DFT results

- FeTeS [Pmn2₁, orthorhombic]: DFT (LDA) (remark: doubtful: it includes the strain energy of another functional's geometry) alloy formation enthalpy from the Pnnm parent compounds FeTe₂ and FeS₂ 103.9 meV per atom